Calculated properties

| formula | symmetry | theory | remark | ΔH_f [eV/atom] |
|---|---|---|---|---|
| GeSi3C6 | Cm | DFT (LDA) | - | 0.51 |
| Zr2TiN | Immm | DFT-r2SCAN | - | -1.05 |
| PbAt2 | P6_3mc | LDA+SOC | doubtful: it includes the strain energy of another functional's geometry | -0.31 |
| Hf2WN3 | Immm | r2SCAN+SOC | doubtful: it includes the strain energy of another functional's geometry | -1.22 |
| In3PSb2 | I-4m2 | PET-MAD-S 1.6 (machine-learned potential) | - | -0.24 |
| Sr2CN2I2 | C2/m | DFT (LDA) | doubtful: it includes the strain energy of another functional's geometry | -1.48 |
| Sr2PtAu3 | R-3m | MACE-MPA-0 (machine-learned potential) | - | -0.65 |
| K2LiGaF6 | Fm-3m | SevenNet-0 (machine-learned potential) | - | -2.84 |
| Sn2ZnO3 | P2_1/m | DFT-r2SCAN | - | -1.30 |
| Hf2P2TeSe | Imm2 | MS2 | doubtful: it includes the strain energy of another functional's geometry | -1.01 |
| Cu4Ni | C2/m | DFT-PBEsol | doubtful: it relaxed to a cell whose proportions differ from the given one's by over 8% | 0.01 |
| Ru3Ge2 | P-3m1 | optB88-vdW | - | 0.11 |
| Au2TlBiCl6 | R-3 | MACE-MPA-0 (machine-learned potential) | - | -0.72 |
| Ag4Pt2GaSi | P-6m2 | DFT-r2SCAN | - | -0.17 |
| LiZrAsO5 | C2/c | rev-vdW-DF2 | doubtful: it includes the strain energy of another functional's geometry | -2.40 |
| Zr3Pd4Bi2As2 | I-42m | PET-OMAD-S (machine-learned potential) | - | -0.58 |